formula  space group  system  theory  remark  result
WC (tungsten carbide)  P-6m2, #187  tin substituting for carbon (SnC), rich limits from the elemental reference phases or the onset of spontaneous vacancy formation, neglecting secondary compound phases  RPBE on r2SCAN geometries  not checked against measurements  heat of solution of bulk tin at the W-rich limit 9.24 eV; heat of solution of bulk tin at the C-rich limit 9.65 eV
the reaction ZrF4* + AlCl2* → AlCl2F* + ZrF3* on Al-terminated D023-ZrAl3(110)  -  -  harmonic transition-state theory on optB88-vdW//rev-vdW-DF2  the same calculation in rev-vdW-DF2 missed its lab check on barriers  lg(kf/s⁻¹) at 200 °C, site-normalised, unit coverages 5.8; lg(kf/s⁻¹) at 300 °C, site-normalised, unit coverages 7.1; lg(kf/s⁻¹) at 400 °C, site-normalised, unit coverages 8.0; log₁₀(k_−1/s⁻¹), reverse step, per site with θ = 1 for each reacting adsorbate, T = 300 °C 10.8
hexagonal lanthanum oxide  P-3m1, #164  antimony substituting for lanthanum (SbLa), charge -1, spin 1/2, about Cs symmetry, nucleus: O with 3 La at 2.28 to 2.33 Å, 3.02 Å from the atom with the most spin  DD-PBE0 on HSE06 geometries  this charge is never the stable one  ¹⁷O isotropic hyperfine coupling constant -15.2 MHz; ¹⁷O anisotropic HFCC A_aniso (A∥ = A_iso + 2A_aniso) -2.69 MHz; Voronoi atomic spin population ρ 0.027 electrons
amorphous multicomponent oxide with In, Ga and Zn cations in a mole ratio of 3:2:1  -  O atom (bonded to 1 In and 2 Ga; 3.36 Å from the defect) at an O vacancy (charge +2; the missing O was bonded to 1 In and 2 Ga; nearest metals In at 2.3 Å, Ga at 2.3 Å, Ga at 2.4 Å, In at 2.9 Å and In at 3.4 Å)  LAK on r2SCAN geometries  such values missed their lab check; a learned potential made the glass; includes a lasting rearrangement of the glass  ¹⁷O C_Q 5.18 MHz